We ran r2SCAN meta-GGA on La₁₂Y₁₁ScO₄₈ in Cm, monoclinic and found that its ρ is 5.68 g/cm3, its signed distance to the hull of all other phases (positive above) is 42 meV/atom and its cohesive energy is 6.38 eV per atom.
When Ti₂Rb₂Se₅ in C2/m, monoclinic is calculated with r2SCAN+rVV10, the calculated minimum direct band gap is 0.83 eV.
When a neutral missing Ni atom (v_{Ni}) in Sn₅Ni₆Y₃ in Immm, orthorhombic is calculated with r2SCAN meta-GGA, the change in total cell magnetization due to one vacancy is 0.00 μB.
We ran r2SCAN+U+rVV10 on SnMn₅Cl₁₂ in C2/m, monoclinic and found that its elastic shear modulus is 12 GPa and its modulus of elasticity in tension is 30 GPa.
We ran HSEsol on V₂HfO₆ in Pbcn, orthorhombic and found that its calculated Eg is 1.93 eV.
When SnVZr in I4/mmm, tetragonal is calculated with r2SCAN meta-GGA, the average volume per atom is 20.2 A^3/atom.
When Ag7Cd16InGa8S32 in Cm is calculated with r2SCANh, the calculated Eg^SOC is 1.40 eV, the ρ is 4.67 g/cm3 and the signed distance to the hull of all other phases (positive above) is 22 meV/atom.
We ran r2SCAN+DMFT at 600 K with a fixed double counting on GaMn₆V₅ in Immm, orthorhombic (double counting: fixed, kelvin: 600) and found that its magnetic-ion contribution to the states at the poorer edge of the DMFT gap (0 if there is no gap or a wide band sets it) is 0.00 %.
When PdZnLa₂O₆ in R-3, rhombohedral is calculated with HSE06 hybrid DFT, the HSE06 Fermi surface complexity factor for electrons is 3, the effective mass m* of electrons along the axis of smallest mass from the HSE06 hybrid functional is 0.92 m_0, the me* (HSE06, heaviest direction) is 1.19 m_0, the smallest HSE06 direct gap between the first and second conduction bands near the band edge is 1.3 eV, the assured n-type complexity factor calculated with the HSE06 hybrid functional is 3 and the assured m*_DOS,e (HSE06) is 2.27 m_0.
When NaYbS2 in R-3m is calculated with r2SCAN+rVV10, the ρ is 5.00 g/cm3, the signed distance to the hull of all other phases (positive above) is -4 meV/atom, the cohesive energy is 4.31 eV per atom and the total density of states (TDOS) at EF is 0.47 per eV per atom.
We ran r2SCAN meta-GGA on an O self-interstitial (Oᵢ) in gamma-Ca₂SiO₄ and found that its binding energy for single-O insertion is -1.16 eV, its relaxation volume Ω_rel of an interstitial oxygen atom is 7.4 Å3 and its total magnetic moment of the cell with one extra O atom relative to the pristine cell is 0.00 μB.
We ran r2SCAN meta-GGA on LaMgAl3O7 in Cmm2 and found that its r2SCAN-calculated ε_inf is 3.14.
We ran r2SCAN meta-GGA on Ta2Rh5Ge in P4/mmm and found that its average volume per atom is 14.6 A^3/atom.
We ran HSE06 hybrid DFT on Y₂Te₃ in Fddd, orthorhombic and found that its calculated Eg is 1.19 eV.
We ran r2SCAN meta-GGA on a Ta₄ScC₄(0 0 1) slab in I4/m, tetragonal and found that its surface energy γ is 2.03 J/m^2.
We ran r2SCAN+U on Mo₆Zn₇O₂₄ in P-1, triclinic and found that its ρ is 4.61 g/cm3 and its signed distance to the hull of all other phases (positive above) is 65 meV/atom.
When ZrFe3Ge2 in Pnma is calculated with r2SCAN meta-GGA, the ρ is 7.72 g/cm3, the signed distance to the hull of all other phases (positive above) is 68 meV/atom, the cohesive energy is 4.85 eV per atom and the total density of states (TDOS) at EF is 0.42 per eV per atom.
We ran r2SCAN+rVV10 on Ge₁₃Sb₁₃Te₃₂ in P1, triclinic and found that its ρ is 6.09 g/cm3, its signed distance to the hull of all other phases (positive above) is 66 meV/atom, its cohesive energy is 2.96 eV per atom and its total density of states (TDOS) at EF is 0.16 per eV per atom.
We ran r2SCAN+rVV10 on AlIn₂N₃ in Cmc2₁, orthorhombic and found that its average volume per atom is 13.5 A^3/atom.
When Cu₂NiH in P4/nmm, tetragonal is calculated with r2SCAN meta-GGA, the net spin moment is 0.00 μB/atom.
When ZrHfO in P2₁/c, monoclinic is calculated with RPBE (remark: −0.62 eV on another face), the Ead of H using RPBE is -0.95 eV.
We ran r2SCAN+rVV10 on MnPrO₄ in P2₁/c, monoclinic and found that its energy of the next band above the CBM at the same k-point, relative to the CBM is 0.06 eV, its closest approach in energy of the top valence band to the next lower band around the VBM is 0.00 eV, its hole effective mass in the lightest direction is 1.01 m_0, its mh* along the heaviest direction is 5.31 m_0, its depth of the highest opposite-spin valence state below the valence band maximum is 1.5 eV and its splitting between the top two valence bands at the VBM is 0.00 eV.
When NiGeTeO₆ in P-31c, trigonal is calculated with r2SCAN+U+rVV10, the net spin moment is 0.00 μB/atom.
When HfSr₄O₆ in R-3c, rhombohedral is calculated with evGW0 from r2SCAN, the minimum vertical QP gap in eigenvalue-only self-consistent GW with fixed W (evGW0) is 6.25 eV.